First-principles data

| Compound | Case | Method | Remark | log10 of the reactive sticking coefficient at 300 °C, neglecting site blocking by the layer |
|---|---|---|---|---|
| elementary step CH3CH2I* → CH2CH2I* + H* on PF3-covered Ru(0001) with 2.9 preadsorbed PF3 per nm² | 1.02 nm² cell | harmonic transition-state theory on rev-vdW-DF2 | this method missed its lab check on clean surfaces' barriers; any barrier to entering the layer is left out | 0.0 |